## Ba2SrMoO6 in C2/m
DFT (r2SCAN) results
Pugh's ductility index (B/G): 3.17
compressional wave velocity: 5.23 km/s
transverse sound velocity: 2.46 km/s
average elastic wave velocity vm: 2.77 km/s
θ_Debye: 329 K
minimum lattice contribution to the thermal conductivity: 0.90 W m⁻¹ K⁻¹

## AlAuCuZr in No. 186
DFT (r2SCAN) results
remark: metallic, and in good metals electrons carry most of the heat
Pugh's ductility index (B/G): 2.28
compressional wave velocity: 4.95 km/s
transverse sound velocity: 2.61 km/s
average elastic wave velocity vm: 2.91 km/s
θ_Debye: 338 K
minimum lattice contribution to the thermal conductivity: 0.86 W m⁻¹ K⁻¹